Compound; Symmetry; Case; Functional; Remark; Result
Ga6As3P2Sb; Cm; -; PBEsol; -; formation enthalpy -0.16 eV atom⁻¹
NiCo2Se4; No. 12; (010) face, film 7.1 angstroms in thickness; optPBE-vdW; doubtful: it includes the strain energy of another functional's geometry; γ_surf 0.79 J/m2
HfNb2TiO8; No. 44; (010) face, film 10.1 angstroms in thickness; PBEsol; -; density of states within about 0.2 eV of the Fermi energy 0.422 states/eV per atom
ordered Ba2As0.5P0.5; No. 123; (101) face, film 4.4 angstroms in thickness; WC; -; density of states within about 0.2 eV of the Fermi energy 1.643 states/eV per atom
Si2CSn; No. 10; -; PET-OMat-S (machine-learned potential); -; bulk modulus 76 GPa
Co5Pd3; No. 139; substitutional nickel impurity at the cobalt site (NiCo) (next to 8 Co and 4 Pd), sublattice concentration 1/20; PBEsol; -; "unit-cell parameter a 5.172 Å; c lattice constant 7.285 Å; average bond length at the dopant site (12 nearest neighbors) 2.592 Å; relative change in volume per atom -0.027 %"
TaPd5Al4; No. 123; (101) face, film 5.8 angstroms in thickness; HSE06; doubtful: it includes the strain energy of another functional's geometry; γ_surf 1.89 J/m2
Zr2NbMoS8; Imm2; -; GFN1-xTB (tight binding); doubtful: it relaxed to a cell whose proportions differ from the given one's by over 8%; density of states within about 0.4 eV of the Fermi energy 0.671 states/eV per atom
Rb6Li2Ag4BiSb3; No. 8; -; r2SCAN; -; conduction-band effective mass 0.37 mₑ
Nb2Mo3; No. 123; neutral missing molybdenum atom (VMo) (site 2 of 4), 40-atom supercell, Mo-rich conditions; PBEsol; -; defect formation enthalpy ΔHf 3.09 eV
In3P2Sb; No. 36; (110) face, film 4.2 angstroms in thickness; r2SCAN; -; E_vac − E_VBM 5.56 eV
GdAu2Si2; I4/mmm; -; HSE12s; -; magnetic moment 1.41 μB per atom